DFT results

Mo$_3$CrN$_4$(10$\bar{1}$0) in P$\bar{3}$m1, no. 164, 7.4 Å film by PBE (remark: doubtful) -> work function 4.68 eV
GaVC2 in P3m1, (11-20) surface, 5.1 Å film by PBEsol -> work function 4.41 eV
BaPtGe(001) in P2$_1$3, no. 198, 10.3 Å film by SCAN -> work function 2.98 eV
HfTiGeSi3 in C2, (100) surface, 8.6 Å film by optB88-vdW -> work function 4.29 eV